First-principles data

When pyrochlore indium pyrosilicate ((001) plane strained biaxially by +2%, remaining dimensions unchanged) is calculated with MACE-MPA-0+D3(BJ) (machine-learned potential), the strain energy per atom is 13.01 meV/atom and the average in-plane stress (σxx + σyy)/2 (tensile > 0) is 10.23 GPa.
We ran r2SCAN+rVV10 on Hf2TiSnTe6S2 in P2/m and found that its cell volume per atom is 29.2 A^3/atom.
When Na4AuH3 in Fmmm is calculated with DFT-PBEsol, the cell volume per atom is 17.6 A^3/atom.
We ran DFT-r2SCAN on ordered MgP₀.₅Sb₁.₅ in #36 and found that its Voigt–Reuss–Hill shear modulus is 14.87 GPa, its aggregate Young's modulus Y (VRH) is 39.65 GPa, its Poisson's ratio from the Hill-averaged bulk and shear moduli is 0.333, its longitudinal sound velocity vl (polycrystalline) is 3.883 km s⁻¹ and its isotropic aggregate VS is 1.941 km s⁻¹.
We ran DFT-PBEsol on LaPt2Ge2 in I4/mmm and found that its E_form is -0.89 eV atom⁻¹.
We ran DFT-r2SCAN on beta-Y2NCl3 in C2/m (+2.4% uniaxial strain along [010], other dimensions held) and found that its hole conductivity effective mass (directional harmonic mean) is 2.647 m₀, its strain energy per atom is 3.608 meV/atom and its σ (uniaxial, tension positive) is 2.239 GPa.
We ran DFT-PBEsol on Ag₂Zn₅Al in #55 ((010) plane strained biaxially by +3%, remaining dimensions unchanged) and found that its N(E) within ~0.4 eV of EF is 0.308 states/eV per atom and its average in-plane stress (σxx + σyy)/2 (tensile > 0) is 4.888 GPa.
When Hf₅Mo₄Fe in #123 is calculated with DFT-PBEsol, the N(E) within ~0.2 eV of EF is 1.354 states/eV per atom.
When δ-molybdenum mononitride in #186 (under 20 GPa) is calculated with LDA (VWN), the N(E) within ~0.4 eV of EF is 0.386 states/eV per atom.
We ran vdW-DF2 on In₃P₂Sb in #139 (under 2 GPa) and found that its N(E) within ~0.2 eV of EF is 0.677 states/eV per atom.
We ran AM05 on Ti2FeIr2CuGa2 in P-4m2 and found that its N(E) within ~0.2 eV of EF is 0.525 states/eV per atom, its spin polarization near the Fermi level is 22.55 % and its largest atomic spin magnetic moment is 1.074 Bohr magnetons.
We ran r2SCAN+D3(BJ) on tantalum(IV) sulfide in #166 (uniaxial strain ε = -2% along [11-20]) and found that its c is 18.17 Å, its crystallographic density Dx is 6.962 g/cm^3, its mean nearest-neighbour distance is 2.457 Å, its d_min(S–first shell) is 2.457 Å, its first-shell S bond distance (max.) is 2.467 Å and its average lateral strain is 0.404 %. In experiments on unstrained TaS2 (hexagonal, P63/mmc), the density is 6.86 g/cm³.